{"formula": "CdO(101) surface", "sg": "I4/m", "case": "10.4-Å-thick slab", "lab value": "CdO (Fm-3m): mean surface energy = 0.5 J/m² (rough surface enthalpy from heat of dissolution of powder, heat of solution calorimetry)", "xc": "LDA", "remark": "doubtful: it includes the strain energy of another functional's geometry", "surface energy σ [J m⁻²]": 0.59}
{"formula": "CsNiBr3(11-20) surface", "sg": "P63/mmc", "case": "7.4-Å-thick slab", "xc": "r2SCAN", "surface energy σ [J m⁻²]": 0.17}
{"formula": "Nb11Mo(010) surface", "sg": "Cmmm", "case": "6.9-Å-thick slab", "xc": "PET-OMAD-S (machine-learned potential)", "surface energy σ [J m⁻²]": 2.16}
{"formula": "ordered In0.8Ga0.2P0.2As0.8(010) surface", "sg": "Cm", "case": "6.3-Å-thick slab", "xc": "r²SCAN+rVV10", "surface energy σ [J m⁻²]": 0.77}
{"formula": "ScPtGaAl(010) surface", "sg": "Cmc21", "case": "9.7-Å-thick slab", "xc": "r2SCAN", "surface energy σ [J m⁻²]": 1.53}
{"formula": "HfZrN2O(100) surface", "sg": "I4mm", "case": "6.0-Å-thick slab", "xc": "r2SCAN", "surface energy σ [J m⁻²]": 1.23}
{"formula": "Cu2Al5(101) surface", "sg": "I4/mmm", "case": "8.3-Å-thick slab", "xc": "HSE06", "remark": "doubtful: it includes the strain energy of another functional's geometry", "surface energy σ [J m⁻²]": 1.17}
{"formula": "LaIrPtSi2(100) surface", "sg": "P4/nmm", "case": "6.3-Å-thick slab", "xc": "HSE06", "remark": "doubtful: it includes the strain energy of another functional's geometry", "surface energy σ [J m⁻²]": 1.72}
{"formula": "YPo(10-10) surface", "sg": "Fm-3m", "case": "5.1-Å-thick slab", "xc": "PBEsol", "surface energy σ [J m⁻²]": 0.43}
{"formula": "Y2ZrRh3(10-10) surface", "sg": "P-3m1", "case": "8.2-Å-thick slab", "xc": "MS-B86bl", "remark": "doubtful: it includes the strain energy of another functional's geometry", "surface energy σ [J m⁻²]": 1.35}
{"formula": "rhombohedral Ni3Se2(10-10) surface", "sg": "R32", "case": "5.1-Å-thick slab", "xc": "MS1", "remark": "doubtful: it includes the strain energy of another functional's geometry", "surface energy σ [J m⁻²]": 0.88}
{"formula": "V8Ru(110) surface", "sg": "I4/mmm", "case": "6.3-Å-thick slab", "xc": "MS-PBEl", "remark": "doubtful: it includes the strain energy of another functional's geometry", "surface energy σ [J m⁻²]": 2.97}